crystal & symmetry & case & theory & result \\
\hline
trigonal Sn2GeSi9 & P3m1 & - & DFT-PBEsol & density of states within about 0.4 eV of the Fermi level 0.134 states/eV per atom; shear modulus (Hill average) 43.14 GPa; Young's modulus (Hill average) 109.3 GPa; elastic constant C11 135.8 GPa; elastic constant C12 57.01 GPa; elastic constant C13 35.46 GPa \\
Al4NP2As & P-4m2 & on the lattice of Ga4NP2As & SCAN0 & theoretical smallest direct gap 2.486 eV \\